DFT results

tellurobismuthite (Bi₂Te₃)
functional: perturbation theory (r2SCAN)
electronic dielectric constant supplied to AMSET: 24.0